DFT results

crystal, space group, theory, cell volume per atom [Å3/atom]
PbBiPuO₆, P3̄1c, r2SCAN+U, 16.4